Calculated properties

With r2SCAN+U, we obtain for Y3VO6 in Cmc21 a mean Y on-site force constant of 237 N/m, a mean V on-site force constant of 284 N/m and a mean O on-site force constant of 172 N/m. With DFT (r2SCAN), we obtain for Sm2Pd2In in No. 127 an electrical resistivity along the a axis at 300 K of 40 μΩ-cm and a c-axis resistivity at 300 K of 38 μΩ-cm. Calculations on PbMgO3 in No. 161 (at 600 K) with DFT (r2SCAN) yield an a-axis lattice thermal conductivity of a single 100 nm grain of 3.2 W/(m K), a b-axis κph within one 100 nm crystallite of 3.2 W/(m K) and an intragrain lattice thermal conductivity along c for a grain size of 100 nm of 3.5 W/(m K). Calculations on LaBiO4 in No. 14 with DFT (r2SCAN) yield an average La vibrational frequency ωav of 133 cm^-1, an average Bi vibrational frequency ωav of 154 cm^-1 and an average O vibrational frequency ωav of 375 cm^-1. Calculations on Cu2HgGeSe2S2 in No. 5 with DFT (r2SCAN) (remark: may be too low, without LO-TO splitting) yield a highest lattice vibrational frequency of 361 cm^-1. Calculations on Sr3SnS4 in No. 139 with r2SCAN and r2SCAN+rVV10 (remark: has imaginary modes) yield a high-frequency relative permittivity of 7.53, a refractive index of 2.74, a linear birefringence of 0.538, a normal-incidence reflectance below the band gap of 0.217, an electronic contribution to the polarizability of 34.8 Å³ per formula unit and a highest LO frequency of the IR-active modes of 286 cm^-1. With r2SCAN+rVV10, we obtain for AgAlTeSe in I212121 a highest lattice vibrational frequency of 371 cm^-1, a maximum longitudinal phonon frequency at the Gamma point of 368 cm^-1, an average phonon frequency of 157 cm^-1, a Debye temperature from the mean phonon frequency of 301 K, a largest frequency gap in the phonon band structure of 118 cm^-1 and a vibrational zero-point energy of 29.2 meV/atom. Calculations on Ca2CdP2 in No. 36 with r2SCAN with spin–orbit coupling yield an intrinsic carrier density at 900 K of 3.9e+15 cm^-3. As measured, Sr5(PO4)3Cl (P63/m) has a refractive index of 1.65 (at 589 nm, along c). With DFT (r2SCAN), we obtain for apatite-type Sr5(PO4)3Cl a high-frequency relative permittivity of 2.83, an ε_ionic of 6.64, a refractive index of 1.68, a linear birefringence of 0.003, a normal-incidence reflectance below the band gap of 0.065 and an electronic contribution to the polarizability of 27.6 Å³ per formula unit. Calculations on Ti4GeSi3 in No. 11 with DFT (r2SCAN) yield a Tc using a Morel–Anderson pseudopotential μ* of 0.10 of 0.00 K and a Tc using a Morel–Anderson pseudopotential μ* of 0.16 of 0.00 K. Calculations on InGa2Te3 in No. 12 with r2SCAN+rVV10 and r2SCAN yield a strongest IR peak position of 170 cm^-1, an intensity of the strongest IR band of 140 km/mol, a total intensity of the IR-active modes of 644 km/mol and a highest LO frequency of the IR-active modes of 242 cm^-1. With HSE06 with spin–orbit coupling, we obtain for electron transport in LaMgCuP2 in No. 156 a Seebeck coefficient (1e+18 cm⁻³ doping, 600 K) of -648 uV/K, a Seebeck coefficient (1e+19 cm⁻³ doping, 600 K) of -450 uV/K, a Seebeck coefficient (1e+20 cm⁻³ doping, 600 K) of -259 uV/K and a Seebeck coefficient (1e+21 cm⁻³ doping, 600 K) of -110 uV/K.